Calculated properties

HISS predicts that LaPd$_2$Ga [R$\bar{3}$m, rhombohedral] (remark: without LO-TO splitting) has a highest-frequency Γ mode without LO–TO splitting of 185 cm-1.
r²SCAN+rVV10 gives TiZrTaSe$_6$ [P3m1, trigonal] (-0.75% (0001) biaxial strain) (remark: without LO-TO splitting) a highest-frequency Γ mode without LO–TO splitting of 309 cm-1.
DFT-r2SCAN predicts that TiOs$_2$Sn [Fm$\bar{3}$m, cubic] (remark: without LO-TO splitting) has a highest-frequency Γ mode without LO–TO splitting of 228 cm-1.
DFT-PBEsol predicts that CdAl$_4$P$_4$Te [R3m, rhombohedral] (uniaxial [11$\bar{2}$0] strain of +1%) (remark: without LO-TO splitting) has a highest-frequency Γ mode without LO–TO splitting of 440 cm-1.